Simulation summary

We ran optB88-vdW on orthorhombic niobium titanium molybdenum nitride NbTiMoN₃ (space group Amm2, #38) (+1.6% biaxial strain in the (001) plane) and found that its average volume per atom is 10.5 Å³/atom.

We ran LDA on orthorhombic Ag-Cd compound Ag₇Cd (space group Cmmm, #65) (+1% biaxial strain in the (010) plane) and found that its average volume per atom is 16.6 Å³/atom.

When monoclinic lutetium gallium aluminum oxide LuGa₂AlO₆ (space group Cm, #8) is calculated with GGA-PBE, the average volume per atom is 11.7 Å³/atom.

When rhombohedral TiNbCGe (space group R3m, #160) is calculated with GGA-PBEsol, the average volume per atom is 13.7 Å³/atom.

When trigonal Hf-V compound Hf₃V₂ (space group P3m1, #156) is calculated with GGA-PBEsol, the average volume per atom is 18.6 Å³/atom.

When hexagonal sodium silver niobium oxide Na₂AgNbO₄ (space group P6̄m2, #187) is calculated with GGA-PBE, the average volume per atom is 15.0 Å³/atom.

We ran PET-OMat-S (machine-learned potential) on cubic rubidium lead chloride RbPbCl₃ (space group Pm3̄m, #221) (at 2 GPa) and found that its average volume per atom is 34.4 Å³/atom.

When tetragonal lead tin titanium oxide Pb₂SnTiO₆ (space group P4/mmm, #123) (at 9 GPa) is calculated with MACE-MPA-0 (machine-learned potential), the average volume per atom is 12.6 Å³/atom.

When tetragonal Ti-Ru-Al compound Ti₂RuAl₃ (space group I4̄m2, #119) (+1.2% biaxial strain in the (001) plane) is calculated with PET-OMat-S (machine-learned potential), the average volume per atom is 15.9 Å³/atom.

We ran GGA-PBE on cubic potassium copper bismuth iodide K₂CuBiI₆ (space group Fm3̄m, #225) and found that its average volume per atom is 41.9 Å³/atom.

We ran PET-OMAD-S (machine-learned potential) on phenacite-type Ge₃N₄ and found that its average volume per atom is 12.4 Å³/atom.

When trigonal magnesium cadmium zinc sulfide MgCdZn₂S₄ (space group P3m1, #156) (+0.75% uniaxial strain along [11-20]) is calculated with PBE+D3(BJ)+U, the average volume per atom is 21.1 Å³/atom.